Computed values

| compound | space group | case | functional | remark | ¹¹B isotropic HFCC [MHz] | axial part b of the boron-11 hyperfine tensor (where A∥ = a + 2b) [MHz] |
|---|---|---|---|---|---|---|
| BN | F-43m | Ti incorporated on the B sublattice, charge -1, spin 1, about Td symmetry, nucleus: B with 4 N at 1.56 to 1.57 Å, 4.42 Å from the atom with the most spin, mean of 24 alike | r²SCAN on HSE06 geometries | in a test radical the isotropic part was over 25% off the all-electron value | 0.33 | 0.24 |